{"formula": "Ba8RhAu4", "sg": "R-3m", "case": "In atom occupying an Au lattice site (site 1 of 2), on 1 of 8 sublattice sites", "xc": "GGA-PBEsol", "substitution energy [eV]": 0.95}
{"formula": "Nb5Se4", "sg": "I4/m", "case": "Bi atom occupying a Nb lattice site (7-fold site), on 1 of 15 sublattice sites", "xc": "SG4", "substitution energy [eV]": 3.61}
{"formula": "Ti2WAgAl8", "sg": "P4mm", "case": "Cd substituting for Al (next to 8 Al and 4 W), 1 in 16", "xc": "GGA-PBEsol", "substitution energy [eV]": 0.71}
{"formula": "Sc5Ga3N8", "sg": "P2/m", "case": "Sn atom occupying a Ga lattice site (site 2 of 2), on 1 of 6 sublattice sites", "xc": "r²SCAN", "substitution energy [eV]": 1.67}
{"formula": "In3N2As", "sg": "P3m1", "case": "Ge atom occupying an In lattice site (site 1 of 6), on 1 of 18 sublattice sites", "xc": "GGA-PBEsol", "substitution energy [eV]": -0.32}
{"formula": "ε-Fe5Al8", "case": "Zn atom occupying an Al lattice site (11-fold site), on 1 of 16 sublattice sites", "xc": "GGA-PBEsol", "substitution energy [eV]": 0.23}
{"formula": "In4PAs2Sb", "sg": "P-4m2", "case": "Se atom occupying a P lattice site, on 1 of 4 sublattice sites", "xc": "PBEsol+D3(BJ)", "remark": "doubtful: it includes the strain energy of another functional's geometry", "substitution energy [eV]": -0.16}
{"formula": "Sn5Te7", "sg": "P-3m1", "case": "P substituting for Te (site 1 of 4), 1 in 21", "xc": "MS1", "remark": "doubtful: it includes the strain energy of another functional's geometry", "substitution energy [eV]": 0.95}
{"formula": "Lu2TiSiO7", "sg": "Cm", "case": "N atom occupying an O lattice site (site 3 of 5), on 1 of 21 sublattice sites", "xc": "GGA-PBEsol", "substitution energy [eV]": 5.25}
{"formula": "InGa3", "sg": "P4mm", "case": "Mg atom occupying an In lattice site, on 1 of 8 sublattice sites", "xc": "PBEsol+D3", "remark": "doubtful: it includes the strain energy of another functional's geometry", "substitution energy [eV]": -0.53}
{"formula": "Ga2Al3N4P", "sg": "R3m", "case": "As substituting for N (site 3 of 4), 1 in 12", "xc": "PET-OMAD-S (machine-learned potential)", "substitution energy [eV]": 2.63}
{"formula": "iridium monoboride", "sg": "Cmcm", "case": "Cu atom occupying an Ir lattice site, on 1 of 16 sublattice sites", "xc": "r2SCAN+rVV10", "substitution energy [eV]": 2.49}
{"formula": "palmierite-type Ba3Nb2O8", "sg": "R-3m", "case": "Ir substituting for Nb, 1 in 4", "xc": "PET-MAD-S 1.6 (machine-learned potential)", "substitution energy [eV]": 9.54}
{"formula": "In4Ga3As3Sb4", "sg": "P1", "case": "Cd atom occupying an In lattice site (site 1 of 4), on 1 of 8 sublattice sites", "xc": "DFT-LDA", "remark": "doubtful: it includes the strain energy of another functional's geometry", "substitution energy [eV]": 0.47}
{"formula": "Sr3InO", "sg": "Pm-3m", "case": "Sn atom occupying an In lattice site, on 1 of 7 sublattice sites", "xc": "r²SCAN", "substitution energy [eV]": -1.13}
{"formula": "trirutile MgBi2O6", "case": "P atom occupying a Bi lattice site, on 1 of 8 sublattice sites", "xc": "r²SCAN", "substitution energy [eV]": -2.38}
{"formula": "Ti3Se5", "sg": "P-1", "case": "P atom occupying a Se lattice site (site 3 of 5), on 1 of 20 sublattice sites", "xc": "r2SCAN+SOC", "remark": "doubtful: it includes the strain energy of another functional's geometry", "substitution energy [eV]": 0.93}
{"formula": "CdHgOSe", "sg": "Pca21", "case": "Au substituting for Hg, 1 in 8", "xc": "SevenNet-0 (machine-learned potential)", "substitution energy [eV]": 0.27}
{"formula": "Ba3Au3Ag2", "sg": "P21/m", "case": "In substituting for Ag, 1 in 8", "xc": "MS-B86bl", "remark": "doubtful: it includes the strain energy of another functional's geometry", "substitution energy [eV]": -0.11}
{"formula": "In2GaP3", "sg": "Pmn21", "case": "Zn atom occupying a Ga lattice site, on 1 of 4 sublattice sites", "xc": "DFT-LDA", "remark": "doubtful: it includes the strain energy of another functional's geometry", "substitution energy [eV]": 0.85}
{"formula": "chalcopyrite MgSiP2", "sg": "I-42d", "case": "Sn substituting for Mg, 1 in 10", "xc": "PBEsol+D3(BJ)", "remark": "doubtful: it includes the strain energy of another functional's geometry", "substitution energy [eV]": 2.37}
{"formula": "ordered chalcopyrite zinc tin phosphide", "case": "Pd atom occupying a Sn lattice site, on 1 of 8 sublattice sites", "xc": "r2SCAN+rVV10", "remark": "doubtful", "substitution energy [eV]": 1.49}
{"formula": "IrNi7", "sg": "Fm-3m", "case": "Ru atom occupying an Ir lattice site, on 1 of 4 sublattice sites", "xc": "PET-OMat-S (machine-learned potential)", "substitution energy [eV]": 0.52}
{"formula": "In4NP2As", "sg": "P1", "case": "Pb atom occupying an In lattice site (site 3 of 4), on 1 of 16 sublattice sites", "xc": "r2SCAN+rVV10", "substitution energy [eV]": 0.99}